Computed values

1. amorphous In-Ga-Zn oxide (In:Ga:Zn = 3:2:1), Ga atom (bonded to 4 O; 3.85 Å from the defect) at an O vacancy (charge 0; the missing O was bonded to 2 In and 2 Ga; nearest metals In at 1.9 Å, Ga at 2.2 Å, In at 2.3 Å, Ga at 2.4 Å and In at 2.9 Å): LAK on r2SCAN geometries (remark: such values missed their lab check; a learned potential made the glass; the sign means little, as η is near 1) quadrupole coupling C_Q of ⁷¹Ga -15.3 MHz
2. GaN, Mo_{Ga} defect, net spin 1 μB at charge +2 and 2 μB at charge +1: HSE06 + one-dimensional multiphonon theory (remark: from an extrapolated curve; other routes probably dominate; such values missed their lab check badly, and real capture can be far faster) direct multiphonon capture cross-section at 300 K (hole capture at charge +1) 3.5e-22 cm², direct multiphonon capture cross-section at 150 K (hole capture at charge +1) 5.1e-23 cm², direct multiphonon capture cross-section at 450 K (hole capture at charge +1) 1.1e-21 cm², direct multiphonon capture coefficient at 300 K (hole capture at charge +1) 3.5e-15 cm³/s, activation energy of the capture cross-section near 300 K (hole capture at charge +1) 0.07 eV
3. an adlayer of SiH3 on Si-terminated TiSi(210) (axes b < c < a), 0.97 nm² cell: rev-vdW-DF2 (remark: not checked against measurements) mean formation energy per adsorbate (1.0 per nm², against SiH4(g) and H2(g)) -0.96 eV, mean formation energy per adsorbate (2.1 per nm², against SiH4(g) and H2(g)) -1.00 eV, mean formation energy per adsorbate (3.1 per nm², against SiH4(g) and H2(g)) -1.00 eV, mean formation energy per adsorbate (4.1 per nm², against SiH4(g) and H2(g)) -0.97 eV, mean formation energy per adsorbate (5.1 per nm², against SiH4(g) and H2(g)) -0.89 eV, mean formation energy per adsorbate (6.2 per nm², against SiH4(g) and H2(g)) -0.76 eV
4. wurtzite Zn0.67Mg0.33O with Sr on 8.33% of the cation sites, stress-free, one quasi-random Zn28Mg16Sr4O48 cell: r2SCAN+rVV10 mean Bader charge of Zn 1.27 e, mean Bader charge of Mg 1.73 e, mean Bader charge of Sr 1.52 e, mean Bader charge of O -1.45 e
5. *CH2C(CH2)CH2O → *CH2C(CH)CH2O + *H over Ru(10-15): r2SCAN+rVV10//rev-vdW-DF2 (remark: the same calculation in rev-vdW-DF2 missed its lab check) activation barrier from the adsorbed reactant 0.63 eV
6. amorphous InGaZnO4 quenched at 3 K/ps, O atom (neighbours Ga at 1.87 Å (which has 4 O), Zn at 2.09 Å (4 O), In at 2.15 Å (5 O), In at 2.27 Å (6 O); 2.25 Å from the defect) at an O vacancy (charge +2; the missing O was bonded to 2 In, 1 Ga and 1 Zn; nearest metals In at 2.0 Å, Zn at 2.1 Å, Ga at 2.3 Å, In at 2.8 Å and In at 2.8 Å): HSE06 ΔSCF on r2SCAN geometries (remark: not checked against measurements; a learned potential made the glass; includes a lasting rearrangement of the glass; without the cell's charged background, about 0.2 eV higher per unit of positive charge) core-level O 1s binding-energy shift (relative to its element's mean in the defect-free film) 0.04 eV
7. bare Cu(111), reaction SiMe3(NEt2) → SiMe3* + NEt2* (SiMe3(NEt2) = (diethylamino)trimethylsilane), 0.88 nm² cell, gas at 10 Pa: transition-state theory on r2SCAN+rVV10 (remark: this method missed its lab check on sticking probabilities; crowded by its periodic images; with estimated vibrations) log10 of the prefactor of the reaction from the adsorbed state in s⁻¹ (250 °C) 12.7, log10 of the rate constant of the reaction from the adsorbed state in s⁻¹ (250 °C) -5.0
8. α-Ga2O3 in #167, Sb_{Ga} defect, charge +2, no free-carrier scattering, 1e20 defects/cm³: HSE06 (partly with r2SCAN force constants) + T-matrix and Boltzmann transport (remark: the same calculation in r2SCAN missed its lab check on dopants that give free carriers; the defect's scattering is probably a little low) lattice thermal conductivity at 300 K (perpendicular to c) 13.3 W/(m K), lattice thermal conductivity at 300 K (along c) 14.7 W/(m K)
9. gas-phase ion-pair formation e⁻ + InMe3(py) → InMe2(py)⁺ + CH3⁻ + e⁻, py: pyridine: PBE0-D3(BJ)//ωB97X-D3(BJ) (remark: not checked against measurements) thermochemical threshold energy at 0 K 7.49 eV
10. gas-phase reaction RhCl(cod) → RhCl + cod, cod: 1,5-cyclooctadiene: PBE0-D3(BJ) (remark: not checked against measurements; spin-orbit coupling is treated only roughly) bond dissociation enthalpy at 298 K 331.1 kJ/mol, reaction entropy at 298 K and 1 bar 189 J/(mol K)
11. AlCl2* ⟶ AlCl* + Cl* at the Al-terminated (110) facet of γ-phase TiAl: harmonic transition-state theory on optB88-vdW//rev-vdW-DF2 (remark: the same calculation in rev-vdW-DF2 missed its lab check on barriers) log10 of the forward rate constant in s⁻¹ (200 °C) 9.4, log10 of the forward rate constant in s⁻¹ (300 °C) 10.0, log10 of the forward rate constant in s⁻¹ (400 °C) 10.4, log10 of the backward rate constant in s⁻¹ (300 °C, per site at unit coverages) 11.8
12. layer of adsorbed NH2 on silicon-terminated NbSi2 (10-12), 1.53 nm² cell: optB88-vdW//rev-vdW-DF2 (remark: not checked against measurements; the surface itself rearranges) mean formation energy per adsorbate (7.8 per nm², against NH3(g) and H2(g)) -0.82 eV, mean formation energy per adsorbate (9.8 per nm², against NH3(g) and H2(g)) -0.69 eV, mean formation energy per adsorbate (11.7 per nm², against NH3(g) and H2(g)) -0.56 eV, mean formation energy per adsorbate (13.7 per nm², against NH3(g) and H2(g)) -0.45 eV
13. a C dangling bond (backed by three Si) near the interface of SiO2 on the polar faces of 4H-SiC, 0.8 Å into the 4H-SiC from interface 2, the C face, (000-1), of 4H-SiC against SiO2, total charge 0, reaction: C• + NH3 → C-NH2 + H: r²SCAN (remark: one path at one site in one model; not checked against measurements) energy of the initial state relative to the neutral dangling bond alone and NH3 in the gas -0.73 eV, energy of the transition state relative to the neutral dangling bond alone and NH3 in the gas 2.60 eV, energy of the final state relative to the neutral dangling bond alone and NH3 in the gas 1.72 eV
14. gaseous HfCpMe3: PBE0-D3(BJ) shortest Hf-C distance (centre to ligand) 2.213 Å, longest Hf-C distance (centre to ligand) 2.512 Å, intrinsic atomic orbital charge on the central Hf 1.48 e, Bader charge on the central Hf 2.28 e
15. Al, Pt_{Al} defect: RPBE (remark: the same calculation in PBEsol missed its lab check) isotropic principal value of the elastic dipole (positive if it expands the crystal) -3.1 eV
16. gas-phase ion-pair formation e⁻ + MoCpF2 → MoCpF⁺ + F⁻ + e⁻: PBE0-D3(BJ)//ωB97X-D3(BJ) (remark: not checked against measurements; a ground state's spin is unsure) thermochemical threshold energy at 0 K 8.10 eV